Calculated properties

When RbTaBr6 [F-43m, cubic] is calculated with r2SCAN+rVV10, the volume per atom is 35.4 Å³/atom.
We ran r²SCAN on FeRhPd2 [P4mm] and found that its absorption cross section per particle volume (C_abs/V) for a small sphere immersed in water, 400 to 700 nm is 13 μm²/μm³ and its absorption cross section per particle volume (C_abs/V) for a small sphere immersed in water, 700 to 1350 nm is 3.5 μm²/μm³.